Computed values

formula	space group	theory	result
ordered BaHf0.5Ti0.5O3	P4mm	r2SCAN	mh (∥ ab) 1.1 mₑ
Eu2NH	R-3m	r2SCAN	N quadrupolar coupling magnitude 0.317 MHz; N NQR frequency ν_NQR (highest line) 0.238 MHz; hydrogen electric field gradient (Vzz) 0.04 ×10²¹ V/m²
CuAsSe	Pnma	r2SCAN	bulk elastic modulus 68 GPa
Hf2MoNi	P4/mmm	r2SCAN	DOS(EF) 0.79 per eV per atom
VO(H2PO2)2·H2O	C2/c	r²SCAN+U+rVV10	average electron effective mass 14.00 mₑ
TlInH	P1	r²SCAN+rVV10	average volume per atom 23.7 A^3/atom
TlH2AsO4	I-42d	r2SCAN	computed lowest direct bandgap including spin-orbit interaction 4.59 eV
TlYFeCl6	C2	r²SCAN+U+rVV10	average atomic basin volume of thallium from Bader analysis 32.6 Å3; average atomic basin volume of yttrium from Bader analysis 13.9 Å3; average atomic basin volume of iron from Bader analysis 11.0 Å3; average atomic basin volume of chlorine from Bader analysis 32.9 Å3